Calculated properties

Formula & Space group & Case & Theory & Lowest optical phonon frequency at Γ (imaginary shown as negative) [1/cm] \\
\hline
tetragonal ordered Sr$_{0.5}$Ca$_{0.5}$ & P4/mmm, #123 & - & GGA-PBE & 107.6 \\
monoclinic Al$_{3}$As$_{2}$Sb & Cm, #8 & - & SevenNet-l3i5 (machine-learned potential) & 55.58 \\
tetragonal SnRb$_{2}$BrClI$_{4}$ & I4mm, #107 & - & GGA-PBEsol & -30.09 \\
rhombohedral ordered In$_{0.8}$Al$_{0.2}$N & R3m, #160 & - & SevenNet-l3i5 (machine-learned potential) & 54.45 \\
tetragonal NiCoMn & I4mm, #107 & - & MACE-MPA-0 (machine-learned potential) & 125.0 \\
cubic ordered InSb$_{0.75}$P$_{0.25}$ & P-43m, #215 & - & r²SCAN & 44.61 \\
hexagonal WSeTe & P6$_{3}$mc, #186 & uniaxial [11-20] strain of +2%, laterally clamped & PBE+D3(BJ) & 25.86 \\
Ge3Si & R-3m & +1.5% biaxial strain in the (0001) plane & GGA-PBE & 53.70 \\